[r2SCAN] RuPdGa2 (space group Fm-3m): calculated E_gap = 0.00 eV
[r2SCAN] Ca₄MgSr (space group P4/mmm, #123), (101) facet, d_slab = 11.6 Å: calculated E_gap = 0.00 eV
[HSE03] Cs₂PbSn₂Te₄ (space group C2/m, #12): calculated E_gap = 0.97 eV
[HSE06+D3] BiS₂Sb₃Te₄ (space group Pm, #6), freestanding sheet, number of layers: 2: calculated E_gap = 0.81 eV
[HSE06] ordered GeSe₀.₅Te₀.₅ (space group P2₁/m, #11), freestanding sheet, 1-layer: calculated E_gap = 0.91 eV
[r²SCAN+SOC] Pt5Zn (space group P4/mmm), (101) surface, 10.7 Å film: calculated E_gap = 0.00 eV
[HSE06] orthorhombic CoGeMn, (001) facet, d_slab = 14.0 Å: calculated E_gap = 0.00 eV
[HISS] C₂N₂Ti₃V (space group Cm, #8), (010) facet, d_slab = 7.4 Å: calculated E_gap = 0.00 eV
[HSE06] Pb₆S₂SeTe₃ (space group C2/m, #12), (010) facet, d_slab = 13.2 Å: calculated E_gap = 1.52 eV
[r2SCAN] AsCu₈ (space group I4/mmm, #139), (110) facet, d_slab = 10.8 Å: calculated E_gap = 0.00 eV
[HSE06] AlAsGa₄P₄ (space group I-4m2, #119), (100) facet, d_slab = 3.9 Å: calculated E_gap = 2.69 eV
[HLE17] GeTe (space group P2₁2₁2₁, #19), freestanding sheet, number of layers: 2: calculated E_gap = 1.05 eV [measured: bulk GeTe (R3m): optical gap 0.8 eV (crystalline, approximate absorption edge, probably Burstein-shifted above the true gap)]